Compound & Space group & Case & Method & Lowest stable charge [e] \\
\hline
InAlP2 & #115 & W substitutional on In (WIn) & r2SCAN with HSE06 band edges & -1 \\